Compound; Space group; System; Functional; Remark; Result
Ni2MnSb; Pm-3m; -1.2% biaxial strain in the (001) plane; MACE-MPA-0 (machine-learned potential); -; "E(ε) − E(0) 1.233 meV atom⁻¹; average in-plane normal stress (+ tensile, − compressive) -1.131 GPa"
BiAs2InSe2Te4; Pm, no. 6; -3% biaxial strain in the (001) plane; rev-vdW-DF2; -; "E(ε) − E(0) 11.97 meV atom⁻¹; average in-plane normal stress (+ tensile, − compressive) -2.270 GPa"
monoclinic benzene (C6H6); P21/c; -3% biaxial strain in the (001) plane; r2SCAN+D3(BJ); -; "E(ε) − E(0) 0.759 meV atom⁻¹; average in-plane normal stress (+ tensile, − compressive) -0.455 GPa"
TiAu4; I4/m; +1% uniaxial strain along [100]; PET-OMAD-S (machine-learned potential); -; "E(ε) − E(0) 0.430 meV atom⁻¹; uniaxial stress (tension positive) 0.875 GPa"
Fe3CoMnNi; P4mm, no. 99; -1.6% biaxial strain in the (001) plane; PET-OMat-S (machine-learned potential); -; "E(ε) − E(0) 1.769 meV atom⁻¹; average in-plane normal stress (+ tensile, − compressive) -1.461 GPa"
La5P4Sb; C2/m, no. 12; +0.5% biaxial strain in the (001) plane; PET-OMat-S (machine-learned potential); -; "E(ε) − E(0) 0.561 meV atom⁻¹; average in-plane normal stress (+ tensile, − compressive) 0.618 GPa"
Mg2Zn3SSe4; R3m, no. 160; -3% biaxial strain in the (10-10) plane; PET-MAD-S 1.6 (machine-learned potential); -; "E(ε) − E(0) 13.66 meV atom⁻¹; average in-plane normal stress (+ tensile, − compressive) -3.179 GPa"
PbSnSeTe; Pmm2; +2.4% biaxial strain in the (001) plane, other dimensions held; r2SCAN meta-GGA; -; "E(ε) − E(0) 10.58 meV atom⁻¹; average in-plane normal stress (+ tensile, − compressive) 2.187 GPa"
B20 CrGe; P213; +1.5% uniaxial strain along [111]; r2SCAN meta-GGA; doubtful; "E(ε) − E(0) 1.701 meV atom⁻¹; uniaxial stress (tension positive) 2.825 GPa"
mercury chromite (HgCr2O4); I4_1/amd, no. 141; -2% biaxial strain in the (100) plane; r2SCAN meta-GGA; doubtful; E(ε) − E(0) 7.059 meV atom⁻¹
tantalum phosphide (TaP); I4_1md, no. 109; +3% biaxial strain in the (100) plane; MACE-MPA-0 (machine-learned potential); -; "E(ε) − E(0) 29.54 meV atom⁻¹; average in-plane normal stress (+ tensile, − compressive) 9.551 GPa"
Ba2Si3O8; P21; +1.5% biaxial strain in the (001) plane, other dimensions held; r2SCAN meta-GGA; -; "E(ε) − E(0) 2.916 meV atom⁻¹; average in-plane normal stress (+ tensile, − compressive) 1.921 GPa"